the loss of one H atom from adsorbed HCOOH to the Ru(0001) surface, leaving COOH* and H*, at a chlorine precoverage of 5.9 atoms per nm² (1.02 nm² cell) was studied in harmonic transition-state theory on rev-vdW-DF2 (remark: this method missed its lab check on clean surfaces' barriers; any barrier to entering the layer is left out), where its log10 of the reactive uptake coefficient at 300 °C, excluding site blocking by the layer equals -3.7.